We ran HSE06 on a Si dangling bond (backed by two Si and one Ge, a model of the Pb1 centre) near the interface of SiO2 on Si0.75Ge0.25(001) strained to Si (1.0 Å into the Si0.75Ge0.25 from interface 1, total charge +1, reaction: Si-F → bare Si + F in a nearby bond) (remark: one path at one site in one model; the bonds that change differ from those named; not checked against measurements) and found that its saddle-point energy vs. neutral passivated site plus a hole at EV of Si0.75Ge0.25 is 2.33 eV.